DFT results

formula, symmetry, method, result
AuGaPo2, I-42d, r2SCAN+rVV10, magnetization M 0.00 μB/atom
barium diazenide, Pnma, "r2SCAN+D3, from the optical spectrum", Drude plasma energy ħω_p 3.92 eV
HfSiS, P4/nmm, r2SCAN+rVV10, formation enthalpy -1.30 eV/atom
MgRbBr3, P6_3/mmc, r2SCAN+rVV10, V/N 30.4 Å^3/atom